With r²SCAN+rVV10, we obtain for one Ar atom in non-crystalline LaAlO3 (at one cell's bottleneck, in a ring of 4 Al, 2 La and 6 O atoms, centred 1.13 Å from the nearest atom of the undisturbed glass, closest contact Ar to O 2.59 Å) (remark: not checked against measurements; a learned potential made the glass; bonds of the glass change) a bottleneck energy of the easiest permeation path through the glass, relative to the permeant in vacuum of 3.59 eV and a ZPE-corrected minus uncorrected permeation barrier of 0.03 eV.

Calculations on the product complex of the gas-phase ligand exchange Nb(CH3)3Cl2 + Zn(C2H5)2 → Nb(C2H5)(CH3)2Cl2 + Zn(C2H5)(CH3) (singlet) with ωB97M-V//ωB97X-D3(BJ) (remark: not checked against measurements) yield a relative enthalpy at 298 K (vs. separated reactants) of -30.0 kJ mol⁻¹.

With r²SCAN+rVV10, we obtain for Si2H6 on clean InP(110) (coverage 0.68 per nm², intact) (remark: some Bader basins are ill defined) a Q_Bader(adsorbate), net of -0.01 e.

With PW6B95-D3(BJ)//ωB97X-D3(BJ), we obtain for the metathesis reaction SnH3Cl + AlH3 → SnH4 + AlH2Cl in the gas phase (remark: not checked against measurements) a H(TS) − H(separated reactants) at 298 K on the singlet (S = 0) surface of -48.7 kJ mol⁻¹.

Calculations on a Cr atom occupying a Rh lattice site in rhodium monosilicide (Pnma, no. 62) with DFT-r2SCAN (remark: not checked against measurements) yield a dissolution energy of Cr with elemental bulk Cr and Rh as reference states of 1.55 eV.

With r²SCAN on HSE06 geometries, we obtain for a N self-interstitial next to a B atom occupying an Al lattice site in aluminium nitride (charge +2, spin 1/2, about Cs symmetry, nucleus: Al with 4 N at 1.85 to 1.94 Å, 2.74 Å from the atom with the most spin, mean of 2 alike) (remark: the isotropic part lacks core polarization) an a_iso(²⁷Al) of 43.2 MHz and a ²⁷Al anisotropic hyperfine constant b (A∥ = a + 2b) of 4.03 MHz.

With DFT-PBEsol, we obtain for the band of the antisymmetric Si-O stretch of O bonded to two Si (mixed with the O-C stretch of CH3 bonded to O; one mode per cell) at the reacting site after the step O-H* + SiPh(OMe)3 → O-SiPh(OMe)2* + MeOH on amorphous SiO2 surface model (OH coverage = 4.1 nm⁻²) (1.5 nm² cell) (remark: not checked against measurements; one small patch, and a learned potential made the glass; the product may have lower forms) a surface-normal component of the infrared intensity per cell of 280 km/mol.

With RPBE on r²SCAN geometries, we obtain for a Pt atom occupying a Ni lattice site in trinickel silicide (Pm-3m, no. 221) (remark: not checked against measurements) a dissolution energy of Pt with elemental bulk Pt and Ni as reference states of 0.12 eV.